According to HISS, half-Heusler HfPtPb [F-43m] has an electron effective mass m* of 0.59 m_0.

At the HISS level, a two-dimensional crystal of Se1 Sn1 [No. 11] (N = 2 layers) (remark: doubtful: the cells may differ in a second way, such as a distortion that only some of them made, so their differences needn't come from the stated change) shows an electron effective mass m* of 0.18 m_0.

At the BEEF-vdW level, CuMgP2O7 [C2/c] (remark: doubtful: the gap is so narrow that the bands may be inverted) shows an electron effective mass m* of 1.54 m_0.

According to DFT (r2SCAN), ordered AgAl0.25Ga0.75Se2 [No. 1] has an electron effective mass m* of 0.12 m_0.